Computed values

- gaseous GaCl2(hfac), name: dichloro(hexafluoroacetylacetonato)gallium: binary-encounter-Bethe (BEB) theory on Hartree-Fock orbitals with an ωB97M-V threshold (remark: this method missed its lab check) peak electron-impact total ionization cross section (TICS) 22.0 Å²
- gaseous tmeda, name: tetramethylethylenediamine: binary-encounter-Bethe (BEB) theory on G0W0 levels//ωB97X-D3(BJ) (remark: this method missed its lab check) peak electron-impact total ionization cross section (TICS) 23.1 Å²